Simulation summary

hexagonal Hf2TiTaAl3 (space group P6mm) | r2SCAN, harmonic | lowest optical phonon frequency ω_opt(Γ) in r2SCAN (< 0 if imaginary): 109 1/cm | ω_max(Γ) (r2SCAN, no LO-TO splitting): 475 1/cm | ω_min at cell-doubling q-points (r2SCAN, negative if imaginary): 81 1/cm | largest imaginary phonon frequency (r2SCAN, given as negative, 0 if none): 0 1/cm | maximum phonon energy ħω_max (r²SCAN): 475 1/cm | r²SCAN mean phonon frequency: 211 1/cm
triclinic Ga3OCl5 (space group P-1) | r2SCAN+rVV10, harmonic | lowest optical phonon frequency ω_opt(Γ) in r2SCAN (< 0 if imaginary): 36 1/cm | ω_max(Γ) (r2SCAN, no LO-TO splitting): 812 1/cm | ω_min at cell-doubling q-points (r2SCAN, negative if imaginary): 21 1/cm | largest imaginary phonon frequency (r2SCAN, given as negative, 0 if none): 0 1/cm | maximum phonon energy ħω_max (r²SCAN): 813 1/cm | r²SCAN mean phonon frequency: 200 1/cm
monoclinic Os3P3Te2Se (space group P2_1/c), element: Te | r2SCAN+rVV10, harmonic | lowest optical phonon frequency ω_opt(Γ) in r2SCAN (< 0 if imaginary): 57 1/cm | ω_max(Γ) (r2SCAN, no LO-TO splitting): 507 1/cm | ω_min at cell-doubling q-points (r2SCAN, negative if imaginary): 30 1/cm | largest imaginary phonon frequency (r2SCAN, given as negative, 0 if none): 0 1/cm | maximum phonon energy ħω_max (r²SCAN): 508 1/cm | r²SCAN mean phonon frequency: 241 1/cm
trigonal Li2Y2MgHfZr3N8 (space group P3m1) | r2SCAN, harmonic | lowest optical phonon frequency ω_opt(Γ) in r2SCAN (< 0 if imaginary): 53 1/cm | ω_max(Γ) (r2SCAN, no LO-TO splitting): 652 1/cm | ω_min at cell-doubling q-points (r2SCAN, negative if imaginary): 31 1/cm | largest imaginary phonon frequency (r2SCAN, given as negative, 0 if none): 0 1/cm | maximum phonon energy ħω_max (r²SCAN): 652 1/cm | r²SCAN mean phonon frequency: 359 1/cm
triclinic KNa2P9 (space group P1), element: P | r2SCAN, harmonic | lowest optical phonon frequency ω_opt(Γ) in r2SCAN (< 0 if imaginary): 29 1/cm | ω_max(Γ) (r2SCAN, no LO-TO splitting): 474 1/cm | ω_min at cell-doubling q-points (r2SCAN, negative if imaginary): 11 1/cm | largest imaginary phonon frequency (r2SCAN, given as negative, 0 if none): 0 1/cm | maximum phonon energy ħω_max (r²SCAN): 475 1/cm | r²SCAN mean phonon frequency: 236 1/cm
CoNi5Si2 (space group P4/mmm) | r2SCAN, harmonic | lowest optical phonon frequency ω_opt(Γ) in r2SCAN (< 0 if imaginary): 151 1/cm | ω_max(Γ) (r2SCAN, no LO-TO splitting): 344 1/cm | ω_min at cell-doubling q-points (r2SCAN, negative if imaginary): 80 1/cm | largest imaginary phonon frequency (r2SCAN, given as negative, 0 if none): 0 1/cm | maximum phonon energy ħω_max (r²SCAN): 359 1/cm | r²SCAN mean phonon frequency: 237 1/cm
orthorhombic Cs2MgHg2Te4 (space group Ibam) | r2SCAN+rVV10, harmonic | lowest optical phonon frequency ω_opt(Γ) in r2SCAN (< 0 if imaginary): -6 1/cm | ω_max(Γ) (r2SCAN, no LO-TO splitting): 266 1/cm | ω_min at cell-doubling q-points (r2SCAN, negative if imaginary): 5 1/cm | largest imaginary phonon frequency (r2SCAN, given as negative, 0 if none): -6 1/cm | maximum phonon energy ħω_max (r²SCAN): 270 1/cm
cubic KTaO3 | r2SCAN, harmonic | lowest optical phonon frequency ω_opt(Γ) in r2SCAN (< 0 if imaginary): -19 1/cm | ω_max(Γ) (r2SCAN, no LO-TO splitting): 531 1/cm | ω_min at cell-doubling q-points (r2SCAN, negative if imaginary): 42 1/cm | largest imaginary phonon frequency (r2SCAN, given as negative, 0 if none): -19 1/cm | maximum phonon energy ħω_max (r²SCAN): 929 1/cm | ω_tilt of the octahedra in r2SCAN (< 0 if imaginary): 159 1/cm [experimental value: highest zone-centre phonon 838 cm⁻¹ (cubic perovskite, 232 K, infrared reflectance)]